Calculations on an Au dopant on a Pd site (site 1 of 4) in MoPd9Ag2 (space group P4/mmm, #123) (substituted fraction x = 1/18) with WC yield a density of states within about 0.4 eV of the Fermi level of 0.981 states/eV per atom. Calculations on Ta3Ti2Ru7 (space group P-3m1, #164) with DFT-r2SCAN yield a density of 11.91 g/cm³, a mean distance to the nearest neighbour of 2.626 Å, a lattice constant a of 5.176 Å, a lattice constant c of 8.087 Å, a mean distance from Ti to its 6 nearest neighbours of 2.966 Å and a mean distance from Ta to its 6 nearest neighbours of 2.810 Å.